Calculated properties

Formula, Symmetry, System, measured, Method, Remark, Result
SrCaAgP, "F-43m, #216", -, -, r2SCAN, -, lowest zone-center optical phonon frequency (negative if imaginary) 90.30 1/cm
wurtzite ZnSe, -, -1.5% biaxial strain in the (10-10) plane, "unstrained ZnSe (F-43m): refractive index 2.4 (mean value); unstrained ZnSe (cubic, F-43m): electronic permittivity 5.9", r2SCAN, -, lowest zone-center optical phonon frequency (negative if imaginary) 52.00 1/cm; direction-averaged optical dielectric constant 6.286; polarization-averaged long-wavelength refractive index 2.507
Cu2CdSnTe4, I-42m, -, -, HSE06, -, calculated energy gap 0.7 eV
ordered SrSe0.8Te0.2, "I4/m, #87", -, -, WC, doubtful: it includes the strain energy of another functional's geometry, ΔEf -2.0 eV per atom
Pb2SnF8, C2/m, -, -, MS-B86bl, -, atomic volume 18 Å^3/atom
SrPd2Sb, "R-3m, #166", -, -, PBEsol, -, intrinsic resistivity at 300 K 21 μΩ·cm
Au4Cu, "I4/mmm, #139", -, -, PBEsol, -, DOS within ~0.2 eV of EF 0.272 states/eV per atom; Hill-averaged shear modulus GH 28.15 GPa; VRH Young's modulus 80.14 GPa; VRH Poisson's ratio 0.423; isotropic aggregate VP 3.447 km/s; transverse elastic wave velocity in the polycrystal 1.258 km/s
ordered Ba0.5Sr0.25Ca0.25S, "P2/m, #10", -, -, r2SCAN, without LO-TO splitting, highest phonon wavenumber at q = 0 (without LO–TO splitting) 252 1/cm